With r2SCAN+rVV10, we obtain for C10H7BF2 (space group P21/c) a hole effective mass along the c axis of 1.5 m_e, a b-axis hole effective mass of 6.2 m_e and a mh* normal to the bc plane of 13 m_e.
With r2SCAN+U+rVV10, we obtain for Cl6 Fr1 Mo1 (space group C2/c) a hole effective mass along the c axis of 1.7 m_e, a mh* normal to the bc plane of 3.6 m_e and a b-axis hole effective mass of 6.9 m_e.
With r2SCAN+U+rVV10, we obtain for Cd1 Cl4 Fe1 (space group I-4) a hole effective mass mh* in the (001) plane of 8.9 m_e and a hole effective mass along the c axis of 33 m_e.
With r2SCAN meta-GGA, we obtain for I1 Na3 O4 (space group Pmn21) a hole effective mass along the c axis of 4.1 m_e and a b-axis hole effective mass of 4.5 m_e.
With r2SCAN meta-GGA, we obtain for Ba1 F8 Pd2 (space group C2/m) a hole effective mass mh* at 21° to the [101] axis of 6.9 m_e and a b-axis hole effective mass of 8.8 m_e.
Calculations on Cl2 Fr1 Hg1 (space group I4mm) with r2SCAN+rVV10 yield a hole effective mass mh* in the (001) plane of 0.67 m_e and a hole effective mass along the c axis of 0.21 m_e.
With r2SCAN+U, we obtain for Ni3 O11 P3 (space group P21/c) a b-axis hole effective mass of 5.7 m_e, a hole effective mass at 9 degrees from the crystallographic a direction of 35 m_e and a hole effective mass at 9° from the normal to the ab plane of 38 m_e.
Calculations on Cs1 I1 O8 P2 (space group C2/m) with r2SCAN meta-GGA yield a b-axis hole effective mass of 1.4 m_e, a hole effective mass at 5 degrees from the crystallographic a direction of 3.1 m_e and a hole effective mass at 5° from the normal to the ab plane of 13 m_e.